Ti2V4O9 [No. 165]
functional: r2SCAN+rVV10
crystal density: 4.88 g/cm³
signed distance to the hull of all other phases (positive above): -13 meV/atom
E_coh: 6.63 eV atom⁻¹

Y2SnTe [I41/amd]
functional: r2SCAN+rVV10
crystal density: 5.94 g/cm³
signed distance to the hull of all other phases (positive above): -7 meV/atom
E_coh: 4.96 eV atom⁻¹
N(EF): 0.15 per eV per atom